Simulation summary

ScZnAl (space group Immm, #71) was studied in r2SCAN, where its unscreened Drude plasma frequency ħω_p equals 4.85 eV, its minimum principal-axis bare plasma energy ħω_p,min equals 4.67 eV, its energy of the lowest plasmon mode equals 14.26 eV, its LSPR quality factor −ε′/ε″ (λ = 633 nm) equals 0.08, its total solar absorptance of an opaque surface equals 45 % and its luminous transmittance T_lum for a 10 nm thin film equals 36 %.

Within r2SCAN+U, GdCu3Fe4O12 (space group Im-3, #204) is found to have a mean Bader basin volume V_Bader of Gd of 13.4 Å³, a mean Bader basin volume V_Bader of Cu of 9.1 Å³, a mean Bader basin volume V_Bader of Fe of 7.2 Å³ and a mean Bader basin volume V_Bader of O of 10.9 Å³.